DFT results

When the reaction MoCl5 → MoCl4* + Cl* at a full inhibitor layer of butyltrihydroxysilane (bound by Si(nBu)(OH)3 → SiC4H11O3* + ½ H2; 5.6 per nm²), less one molecule per cell, on TiN (100), bare (lateral cell area: 1.78 nm²) is calculated with r2SCAN+rVV10 (remark: an unconfirmed saddle), the reacting Mo-Cl distance at the transition state is 3.24 Å and the reacting Cl-Ti distance at the transition state is 3.52 Å. We ran r²SCAN on a Ga atom (bonded to 4 O; 3.56 Å from the defect) at interstitial H (charge -1; as H on metal; nearest metals Zn at 1.7 Å, Zn at 1.7 Å, In at 2.6 Å, Ga at 3.3 Å and Zn at 3.3 Å) in amorphous InGaZnO4 (remark: such values missed their lab check; a learned potential made the glass; usually not the lowest form at this charge) and found that its ⁷¹Ga quadrupolar coupling constant C_Q is 19.6 MHz and its EFG asymmetry parameter η is 0.69. When Al-terminated D022 Al3Nb(101) with a flat, clean surface (cut with its top layer 0.88 Å above the next (Al) layer, termination variant 1, primitive surface cell) is calculated with PBEsol + Boltzmann transport (remark: the same calculation in r2SCAN missed its lab check on pure metals), the fraction of drift momentum lost in surface scattering, 1 - p (0 if specular) is 0.512, the excess resistivity × film thickness per surface, thick-film limit, mean over current directions is 71.29 μΩ cm nm, the one surface's contribution to (ρ − ρ<sub>0</sub>)d in a thick film with current along [010] is 27.27 μΩ cm nm, the one surface's contribution to (ρ − ρ<sub>0</sub>)d in a thick film with current along [10-1] is 114.28 μΩ cm nm, the diffuse scattering fraction 1 - p before relaxation (0 for specular scattering) is 0.521 and the slope of film resistivity versus inverse thickness per surface, thick-film limit, if surface scattering were fully diffuse is 139.25 μΩ cm nm. We ran PBEsol on O solute at the hcp Ru Σ7 (0001) twist grain boundary (one solute per 1.33 nm² of boundary area) (remark: only its sign in r2SCAN was checked against measurements) and found that its change in ideal work of separation per segregant atom, Rice-Wang thermodynamic model, segregant at its most favourable site on either fracture surface (negative if embrittling) is -3.12 eV. We ran rev-vdW-DF2 on the surface reaction H<sub>2</sub>O* + Cl* → HCl* + OH* on the Si-terminated (112) surface of tetragonal WSi<sub>2</sub> (remark: not checked against measurements) and found that its ΔE of reaction with adsorbates at infinite separation is 0.32 eV. When the bond-breaking step that turns adsorbed CH<sub>3</sub>C(CH<sub>2</sub>)NCCHN into adsorbed CH<sub>3</sub>C(CH)NCCHN plus hydrogen adatom on Al/Co-terminated CoAl(110) is calculated with rev-vdW-DF2 (remark: not checked against measurements), the ΔE of reaction with adsorbates at infinite separation is -0.33 eV. When the transition state of the gas-phase ligand exchange Ir(acac)(CO)2 + SiH2I2 → IrI(CO)2 + SiH2IOC(CH3)(CHC(CH3)(O)) (singlet path, step 2 of 2; acac: acetylacetonate) is calculated with ωB97X-D3(BJ), the Si–O distance (bond formed in the reaction) is 1.78 Å and the Si-O Mayer bond order (bond formed by the reaction) is 0.72. When W5 cluster on Al(111) (most stable of the structures adsorbed flat) is calculated with r2SCAN+rVV10, the shortest W-W internuclear distance in the cluster is 2.32 Å, the min. distance to a surface aluminum atom is 2.58 Å, the m<sub>s</sub> of the cluster (Hirshfeld, net) is 0.0 μB and the adhesion energy relative to the free cluster frozen in its supported geometry (positive = bound) is 14.28 eV. We ran r2SCAN-D4//ωB97X-D3(BJ) on the encounter complex of MoCl<sub>4</sub> and HN(CH<sub>3</sub>)<sub>2</sub> in the gas-phase protolysis yielding Mo(N(CH<sub>3</sub>)<sub>2</sub>)Cl<sub>3</sub> and HCl (spin triplet) (remark: not checked against measurements) and found that its H<sub>rel</sub> (298 K, separated reactants as zero) is -113.6 kJ mol⁻¹. When the P21/c monoclinic phase of ZrO<sub>2</sub> with Si dopants occupying 6.25% of cation sites (epitaxially strained to the (001) plane of the polar phase at +3% biaxial strain, in its own lowest-energy orientation, single Zr<sub>30</sub>Si<sub>2</sub>O<sub>64</sub> SQS) is calculated with HSE06 on r2SCAN+rVV10 geometries (remark: not checked against measurements), the theoretical bandgap (counting any defect levels) is 5.28 eV. When an F atom (in CHF2; bonded to C; one of 2 alike) of reacted CF2 (turned into CHF2 (with H from the slab, on Si)) on H–Si(100)(2×1) with one Si–H bond per dimer atom (adsorbed at an areal density of 0.85/nm²) is calculated with HSE06 ΔSCF on r2SCAN+rVV10 geometries (remark: other products may be lower), the F 1s binding energy (referenced to the vacuum level of the adsorbate-free surface, calibrated to one measured line) is 691.23 eV. We ran r²SCAN on polar orthorhombic (Pca21) ZrO2 with N on 3.12% of the anion sites and compensating vacancies on 1.56% of the O sites (stress-free, Zr32O61N2 cell, uniform polarization reversal through the tetragonal structure) (remark: the same calculation in r2SCAN+rVV10 missed its lab check; real films switch at far lower fields) and found that its ideal coercive field from the steepest point of the switching energy profile, forward is 9.0 MV/cm and its backward intrinsic coercive field (maximum-slope estimate from the switching path) is 6.6 MV/cm.